DFT results

Task: estimate the PBEsol result for orthorhombic Al5 Sc6 Zn1 (Cmmm).
Answer: D(E) averaged from about 0.4 eV below to about 0.4 eV above E_F 0.510 states/eV per atom

Task: estimate the N12 result for Na2AlH5 (P4/mmm).
Answer: ΔH_f 0.01 eV per atom

Q: What does DSH give for double perovskite Cs2NaYbCl6 (remark: 4f levels left out)?
A: The theoretical smallest valence-to-conduction band gap at the same k-point is 8.720 eV.

Q: What does HSE06+D3 give for Nb2Se9 (C2/c)?
A: The d_avg (Se site to first-shell neighbours) is 2.432 angstrom.